Simulation summary

Compound & Case & Functional & Remark & Bader atomic charge q(Ir) in the electronic ground state [e] & Bader charge of Ir with the core hole (hole charge included) [e] \\
\hline
clean Ir(111) & surface Ir atom (bonded to 9 Ir, and to 2 C of the adsorbate; 0.2 Å above the adsorbate-free surface's top heavy atom) beside intact adsorbed (1,3-cyclohexadiene)(methylcyclopentadienyl)iridium, adsorbed at a surface density of 0.98 × 10¹⁴ per cm² & r2SCAN on r2SCAN+rVV10 geometries & partly dissociated, with a bond stretched by over 18% & 0.06 & -0.10 \\